DFT results

With PBE+D3, we obtain for Cd2Zn3S3Te2 (R3m) (remark: doubtful: it includes the strain energy of another functional's geometry) an enthalpy of formation of -0.56 eV atom⁻¹.